DFT results

- BaBe2(BO3)2 in C2: r²SCAN calculated bandgap 5.7 eV
- V2F5 in C2/c: r²SCAN+U+rVV10 calculated bandgap 0.0 eV
- ReCl4 in P2/c: r²SCAN+rVV10 calculated bandgap 1.4 eV
- NaGaH4 in I-42m: HSE calculated bandgap 5.7 eV